First-principles data

PET-MAD-S 1.6 (machine-learned potential) predicts that the neutral point defect V_{N} (site 1 of 4) in Nb7TiN8 (Pmm2) (32-atom supercell, referenced to the pure elements) has an energy of formation of 2.3 eV.
DFT-PBEsol predicts that the neutral point defect V_{P} in Nb2CP MAX phase (32-atom supercell, referenced to the pure elements) has an energy of formation of 2.6 eV.
DFT-PBEsol predicts that the neutral point defect V_{In} in GaInP2 (R-3m) (28-atom supercell, referenced to the pure elements) has an energy of formation of 2.0 eV.
PBE+D3 predicts that the neutral point defect H_{i} in Sn3SiC4 (P-43m) (32-atom supercell, referenced to the pure elements) (remark: doubtful: it includes the strain energy of another functional's geometry) has an energy of formation of 2.4 eV.
PET-OMat-S (machine-learned potential) predicts that the neutral point defect H_{i} in AuLa (Cmcm) (-0.5% biaxial (001) strain, 24-atom supercell, La-rich conditions) has an energy of formation of -0.5 eV.
DFT-r2SCAN gives a neutral S vacancy (site 2 of 2) in 4H-SnS2 (P63mc) (24-atom cell, S-rich) (remark: doubtful: it includes the strain energy of another functional's geometry) an energy of formation of 1.8 eV.
MACE-MPA-0 (machine-learned potential) predicts that the neutral point defect V_{Au} in AuPt (P4/mmm) (in the platinum-rich limit, using a cell of 32 atoms) has an energy of formation of 1.2 eV.
PET-OMat-S (machine-learned potential) gives the neutral point defect H_{i} in AlAg (P3m1) (in the silver-rich limit, using a cell of 32 atoms) an energy of formation of 0.6 eV.
SevenNet-l3i5 (machine-learned potential) predicts that the neutral point defect V_{N} in Al6C3N2 (R-3m) (33-atom supercell, referenced to the pure elements) has an energy of formation of 4.1 eV.
DFT (LDA) gives the neutral point defect V_{Hf} (site 1 of 2) in ZrHf3O8 (Amm2) (24-atom supercell, referenced to the pure elements) (remark: doubtful: it includes the strain energy of another functional's geometry) an energy of formation of 18.0 eV.
SevenNet-l3i5 (machine-learned potential) gives the neutral point defect V_{Li} (site 2 of 2) in NbTaLi2O6 (R3) (40-atom supercell, referenced to the pure elements) an energy of formation of 4.7 eV.
MACE-MPA-0 (machine-learned potential) predicts that a neutral As vacancy (next to 1 Ga and 3 In) in InGa2As3 (Cm) (under +0.8% of biaxial strain in the (10-10) plane ({211} on the underlying cubic axes), 24-atom cell, from the pure elements) has an energy of formation of 1.5 eV.
SCAN gives a neutral Ga vacancy (next to 1 As and 3 P) in CuPt-ordered Ga2PAs (R3m) (28-atom cell, from the pure elements) (remark: doubtful: it includes the strain energy of another functional's geometry) an energy of formation of 4.5 eV.
optB88-vdW gives the neutral point defect Pt_{Se} (next to 2 Pt and 1 Sn) in PtSnS2Se2 (Pm) (24-atom supercell, referenced to the pure elements) (remark: doubtful: it includes the strain energy of another functional's geometry) an energy of formation of 1.2 eV.
PBE+D3(BJ) gives a neutral Mo vacancy (site 1 of 2) in WMo3S6Se2 (P-6m2) (36-atom cell, from the pure elements) an energy of formation of 6.8 eV.
DFT-PBE predicts that the neutral point defect Al_{Sb} in Al2AsSb (R3m) (28-atom supercell, referenced to the pure elements) has an energy of formation of 2.3 eV.